Simulation summary

At the G₀W₀@r2SCAN + r2SCAN relaxation energies level, the point defect Cᵢ in cubic ZnS (remark: a lower state may be missing; the host's gap may be too narrow; not converged with the cell's size; not checked against measurements) shows a (-/2-) CTL above the VBM of 3.35 eV.
At the r2SCAN+rVV10 with HSE06 band edges level, the point defect Mnᵢ in 2H-MoSe₂ (remark: a lower state may be missing; less sure for a partly filled d or f shell) shows a (2+/+) CTL above the VBM of 0.94 eV and a (2+/+) CTL below the CBM of 0.45 eV.
According to DFT-HSE06, Sn on In's site next to interstitial O in bixbyite In2O3 in Ia-3 (in its lowest form at each charge) (remark: the pair may not be bound; not checked against measurements) has a (2+/+) CTL above the VBM of 0.41 eV, a dε(+2/+1)/dP, referenced to the VBM of -19 meV/GPa and a pressure coefficient of the (+2/+1) transition level relative to the conduction band, as depth below the CBM of 56 meV/GPa.
At the r2SCAN with HSE06 band edges level, the point defect H_{As} in luzonite Ga₀.₇₅Al₀.₂₅As in P4̄3m, No. 215 (ordered alloy) shows a (2+/0) CTL above the VBM of 0.63 eV, a (2+/0) CTL below the CBM of 1.05 eV, a (0/2-) CTL above the VBM of 1.15 eV and a (0/2-) CTL below the CBM of 0.53 eV.
According to DD-r2SCAN, Cu on Ti's site in rutile TiO2 in P42/mnm (net spin 4 μB at charge +1 and 3 μB at charge 0) (remark: the same atoms are lower as another defect; depends on the cell's size; the host itself traps this carrier about as well) has a (+/0) CTL above the VBM of 0.48 eV and a (+/0) CTL below the CBM of 3.00 eV.
According to DFT-r2SCAN, the point defect Na_{Ga} in ZB GaAs (total spin moment of 0 μB in the 0 charge state and 1 μB in the -1 charge state) (remark: the spin is unsure; may be a broken-symmetry spin state; depends on the cell's size; this method missed its lab check) has a (0/-) CTL above the VBM of 0.11 eV and a (0/-) CTL below the CBM of 0.85 eV.
At the DFT-r2SCAN level, the Zn_{Al}-Ca_{Al} associate in sapphire (Al₂O₃) (lowest-energy structure taken separately for each charge) (remark: the pair may not be bound; its two charges lie on unlike sites or axes; not checked against measurements) shows a (-/2-) CTL above the VBM of 1.42 eV, a dε(-1/-2)/dP, referenced to the VBM of 19 meV/GPa and a pressure coefficient of the (-1/-2) transition level relative to the conduction band, as depth below the CBM of 30 meV/GPa.
At the r2SCAN+rVV10 with HSE06 band edges level, interstitial Ru in Bi3SbTe6 in R-3m (an ordered alloy) (remark: a lower state may be missing; spin-orbit coupling matters here, and is left out; less sure for a partly filled d or f shell; a charge may not be stable; this method missed its lab check) shows a (2+/+) CTL above the VBM of 0.35 eV and a (2+/+) CTL below the CBM of 0.34 eV.
According to DFT-HSE06, F on O's site next to Mg on Sc's site in cubic Sc2O3 in Ia-3 (in its lowest form at each charge) (remark: the pair may not be bound; not checked against measurements) has a (0/2-) CTL above the VBM of 5.61 eV, a dε(0/-2)/dP, referenced to the VBM of 18 meV/GPa and a pressure coefficient of the (0/-2) transition level relative to the conduction band, as depth below the CBM of -10 meV/GPa.
According to DFT-HSE06, a-Ga₂O₃ with interstitial O (at a site where it sits at charge 0 as a peroxide ion, one O bonded to Ga at 2.14 and 2.16 Å, the other O to Ga at 1.84 Å) (remark: a learned potential made the glass; not checked against measurements, and a related check on crystals missed; a single hole may be bound too weakly; one site in one model; a lower form of another sort isn't counted) has a (-/2-) CTL above the VBM of 1.23 eV.
At the HISS level, the Zn_{Si}-Zn_{Si} associate in diamond cubic Si in Fd3̄m, No. 227 (total spin moment of 1 μB in the -1 charge state and 0 μB in the -2 charge state) (remark: this method missed its lab check) shows a (-/2-) CTL above the VBM of 0.66 eV and a (-/2-) CTL below the CBM of 0.76 eV.
According to DFT-HSE06, the P_{In}-Mg_{In} associate in zinc-blende InP (lowest-energy structure taken separately for each charge) has a (+/0) CTL above the VBM of 1.22 eV, a dε(+1/0)/dP, referenced to the VBM of 24 meV/GPa and a pressure coefficient of the (+1/0) transition level relative to the conduction band, as depth below the CBM of 64 meV/GPa.
According to DFT-HSE06, the W_{Hf}-Lu_{Hf} associate in monoclinic HfO₂ in P2₁/c, No. 14 (lowest-energy structure taken separately for each charge) (remark: not checked against measurements) has a (0/-) CTL above the VBM of 3.71 eV, a dε(0/-1)/dP, referenced to the VBM of 14 meV/GPa and a pressure coefficient of the (0/-1) transition level relative to the conduction band, as depth below the CBM of -14 meV/GPa.
According to G₀W₀@r2SCAN + r2SCAN relaxation energies, the point defect Rh_{Pb} in rhombohedral TiZrPb₂O₆ in R3m, No. 160 (substitutional site 3a, coordination number 9 with O ligands, mean bond length at the site 2.77 Å) (remark: less sure for a partly filled d or f shell; the host's gap is unsure; not converged with the cell's size; not checked against measurements) has a (2+/+) CTL above the VBM of 0.67 eV.
According to DFT-r2SCAN, the Beᵢ-B_{Ga} associate in wurtzite GaN in P6₃mc, No. 186 (lowest-energy structure taken separately for each charge) (remark: not checked against measurements) has a (2+/0) CTL above the VBM of 2.29 eV, a dε(+2/0)/dP, referenced to the VBM of 15 meV/GPa and a pressure coefficient of the (+2/0) transition level relative to the conduction band, as depth below the CBM of 20 meV/GPa.
According to DFT-r2SCAN, the Li_{Al}-Be_{Al} associate in wurtzite AlN (lowest-energy structure taken separately for each charge) (remark: the spin is unsure; not checked against measurements) has a (0/-) CTL above the VBM of 0.53 eV, a dε(0/-1)/dP, referenced to the VBM of -2 meV/GPa and a pressure coefficient of the (0/-1) transition level relative to the conduction band, as depth below the CBM of 44 meV/GPa.
At the DFT-r2SCAN level, the Mg_{Si}-B_{Si} associate in 4H-SiC (Si_k–Si_k site pair, M(q = +1) = 2 μ_B, M(q = 0) = 3 μ_B) (remark: the spin is unsure; one charge would lose its carrier to a band; this method missed its lab check) shows a (+/0) CTL above the VBM of -0.04 eV and a (+/0) CTL below the CBM of 2.65 eV.
According to DFT-HSE06, CO on S's site in free-standing monolayer 1T-HfS2 (remark: the same atoms are lower as another defect; a charge is only barely stable; such values missed their lab check) has a (0/-) CTL above the VBM of 1.64 eV, a (0/-) CTL below the CBM of 0.54 eV and an ε(0/-1) vs. vacuum of -5.42 eV.
According to G₀W₀@r2SCAN + r2SCAN+rVV10 relaxation energies, the point defect Niᵢ in cubic ordered AlSb₀.₇₅As₀.₂₅ in P4̄3m, No. 215 (ordered alloy) (remark: a lower state may be missing; spin-orbit coupling matters here, and is left out; less sure for a partly filled d or f shell; a charge may not be stable; not converged with the cell's size; not checked against measurements) has a (+/0) CTL above the VBM of 0.43 eV.
At the rev-vdW-DF2 level, an adatom of Cr on free-standing monolayer 1T-PtSe2 (remark: the same atoms are lower as another defect; such values missed their lab check) shows a (+/0) CTL above the VBM of 0.49 eV, a (+/0) CTL below the CBM of 0.82 eV, an ε(+1/0) vs. vacuum of -5.37 eV, a (0/-) CTL above the VBM of 1.06 eV, a (0/-) CTL below the CBM of 0.25 eV and an ε(0/-1) vs. vacuum of -4.80 eV.
At the rev-vdW-DF2 level, substitutional defect Bi_Mo in an unsupported 2H-MoTe₂ sheet one monolayer thick (remark: such values missed their lab check) shows a (+/0) CTL above the VBM of 0.00 eV, a (+/0) CTL below the CBM of 1.11 eV, an ε(+1/0) vs. vacuum of -5.08 eV, a (0/-) CTL above the VBM of 0.61 eV, a (0/-) CTL below the CBM of 0.50 eV and an ε(0/-1) vs. vacuum of -4.47 eV.
At the r2SCAN with HSE06 band edges level, H on P's site in InAl3P4 in P-43m (an ordered alloy) (remark: the host's gap may be too narrow) shows a (2+/0) CTL above the VBM of 0.98 eV, a (2+/0) CTL below the CBM of 1.42 eV, a (0/-) CTL above the VBM of 2.11 eV and a (0/-) CTL below the CBM of 0.30 eV.
At the DD-RSH-CAM level, the point defect Li_{Zn} in ordered inverse spinel SnZn₂O₄ in P4₁22, No. 91 (substitutional site 4a, coordination number 6 with O ligands, mean bond length at the site 2.12 Å) (remark: the carriers may be the host's own; a charge may not be stable; the host's gap may be too wide; this method missed its lab check) shows a (+/0) CTL above the VBM of 1.55 eV and a (+/0) CTL below the CBM of 3.23 eV.
According to DFT-HSE06, the point defect Tc_{Zr} in monoclinic ZrO₂ (total spin moment of 3 μB in the 0 charge state and 2 μB in the -1 charge state) has a (0/-) CTL above the VBM of 3.90 eV and a (0/-) CTL below the CBM of 1.39 eV.
According to r2SCAN with HSE06 band edges, the point defect Ga_{Ca} in cubic CaF₂ in Fm3̄m, No. 225 (remark: a charge may not be stable; an unsure finite-size correction; the host's gap may be too narrow; this method missed its lab check) has a (-/3-) CTL above the VBM of 9.25 eV, a (-/3-) CTL below the CBM of 0.20 eV, a (3-/4-) CTL above the VBM of 9.33 eV and a (3-/4-) CTL below the CBM of 0.11 eV.
According to r2SCAN with HSE06 band edges, Cd on Al's site in InAl3As4 in P-43m (an ordered alloy) (remark: may be too deep; only probably shallow; this method missed its lab check) has a (0/-) CTL above the VBM of 0.19 eV and a (0/-) CTL below the CBM of 1.96 eV.
According to DD-RSH-CAM, the point defect Ptᵢ in zinc-blende BP in F4̄3m, No. 216 (remark: a lower state may be missing; spin-orbit coupling matters here, and is left out; less sure for a partly filled d or f shell; a charge may not be stable; this method missed its lab check) has a (2+/+) CTL above the VBM of 0.15 eV and a (2+/+) CTL below the CBM of 1.81 eV.
According to DD-RSH-CAM, Pd on Sr's site in cubic SrTiO3 in Pm-3m (remark: less sure for a partly filled d or f shell; a charge may not be stable) has a (2+/+) CTL above the VBM of 1.30 eV, a (2+/+) CTL below the CBM of 2.97 eV, a (+/0) CTL above the VBM of 1.39 eV and a (+/0) CTL below the CBM of 2.88 eV.
At the DD-RSH-CAM level, the point defect Bᵢ in cubic ordered ZnSe₀.₂₅S₀.₇₅ in P4̄3m, No. 215 (ordered alloy) (remark: a lower state may be missing; this method missed its lab check) shows a (3+/+) CTL above the VBM of 1.61 eV, a (3+/+) CTL below the CBM of 2.10 eV, a (+/0) CTL above the VBM of 2.37 eV, a (+/0) CTL below the CBM of 1.34 eV, a (0/-) CTL above the VBM of 3.12 eV and a (0/-) CTL below the CBM of 0.59 eV.
According to DD-RSH-CAM, the point defect Pᵢ in monoclinic ordered Sc₀.₁₂₅Al₀.₈₇₅N in Cm, No. 8 (ordered alloy) (remark: a lower state may be missing; this method missed its lab check) has a (3+/0) CTL above the VBM of 2.89 eV and a (3+/0) CTL below the CBM of 3.11 eV.
At the DD-RSH-CAM level, the point defect Ag_{Ba} in rhombohedral TiBaO₃ (remark: less sure for a partly filled d or f shell; this method missed its lab check) shows a (+/-) CTL above the VBM of 1.29 eV and a (+/-) CTL below the CBM of 3.90 eV.
According to DD-RSH-CAM, the point defect Rh_{Si} in orthorhombic Si₂CN₄ in Aea2, No. 41 (remark: less sure for a partly filled d or f shell) has a (+/0) CTL above the VBM of 1.35 eV, a (+/0) CTL below the CBM of 6.11 eV, a (0/-) CTL above the VBM of 2.68 eV, a (0/-) CTL below the CBM of 4.78 eV, a (-/2-) CTL above the VBM of 4.15 eV and a (-/2-) CTL below the CBM of 3.31 eV.